{"formula": "tetragonal Ta4AlW5", "sg": "P4/mmm, tetragonal", "xc": "PBEsol", "lowest zone-center optical phonon frequency (negative if imaginary) [cm-1]": 47.89}
{"formula": "Co2PdFe9", "sg": "P4/mmm", "xc": "PBEsol", "E_form [eV atom⁻¹]": 0.01}